Computed values

CaZnPb [P63mc], at 0.5 GPa; LDA (remark: without LO-TO splitting); highest optical phonon frequency at Γ: 224 cm-1
Ag3InGa2O6 [C2/m]; GGA-PBEsol; formation enthalpy: -1.24 eV/atom
orthorhombic Y4As3Sb [Cmmm, #65]; GGA-PBEsol; bulk modulus B_0: 78 GPa
KNaGe2H6 [Pm]; TASK; calculated band gap: 3.62 eV